DFT results

Q: What does r²SCAN+U give for triclinic MgZr5V4F30 (P-1)?
A: The formation energy with respect to competing phases is 2 meV/atom.

Q: What does r²SCAN+rVV10 give for cubic Cs2SiF6 (Fm-3m)?
A: The formation energy per atom is -3.48 eV/atom.
In the lab, it shows a formation enthalpy of -2801 kJ/mol (298 K).

Task: estimate the r²SCAN+rVV10 result for monoclinic ZrS2Br2 (C2/m).
Answer: mean atomic volume 26.3 A^3/atom

Q: What does r²SCAN+U give for rhombohedral NiFe2TcO6 (R32)?
A: The mean atomic volume is 10.3 A^3/atom.